DFT results

scheelite-type barium tungsten oxide (I4_1/a, #88), at 3 GPa
functional: DFT-r2SCAN
cell parameter a: 5.580 angstrom
length of lattice vector c: 12.43 angstrom
crystal density: 6.612 g cm⁻³
mean NN distance: 1.933 angstrom
shortest W–neighbor distance in the first coordination shell: 1.780 angstrom
longest W bond length in the first coordination shell: 1.780 angstrom
experiment: BaWO4 (H0_4 type, tetragonal, I41/a) at ambient pressure: a = 5.6, c = 12.639 Å (X-ray diffraction); BaWO4 (tetragonal, I41/a) at ambient pressure: density = 6.4 g/cm³

HfSe2Br2 (C2/m, #12)
functional: rVV10
bulk modulus B_0: 27 GPa

In2Al5As7 (R3m)
functional: DFT-r2SCAN
crystal density: 4.323 g cm⁻³
mean NN distance: 2.477 angstrom
cell parameter a: 4.098 angstrom
length of lattice vector c: 70.43 angstrom
⟨d⟩ from the As site to its 4 NNs: 2.513 angstrom

Hg3ZnSe3Te (Pm, #6)
functional: optPBE-vdW
V/N: 30.9 A^3/atom

Ti3Zn2Si (P4/mmm, #123)
functional: DFT-PBEsol
remark: without LO-TO splitting
highest Γ-point phonon frequency: 370 1/cm

CsRbV2P4 (F-43m, #216)
functional: PET-MAD-S 1.6 (machine-learned potential)
V/N: 32.2 A^3/atom

Mo5Pt3 (Cmmm, #65)
functional: DFT-PBEsol
lowest Γ-point phonon frequency excluding acoustic modes (imaginary reported as negative): 95.33 1/cm
λ: 0.538
electron mean free path at room temperature: 4.928 nm

Sn5GeSi2C2 (Cm, #8)
functional: DFT-PBEsol
E_f: 0.50 eV/atom